Computed values

Crystal; Symmetry; Case; Theory; Remark; Largest local d moment surviving at long times in the paramagnet [μB]; max. d-shell μ_inst [μB]
SrFe2In3; Cmcm, orthorhombic; Cd at the In position (Cd_In) (8-fold site), 1 of 12 replaced; PBEsol+DMFT; not the ground state; 2.325; 2.594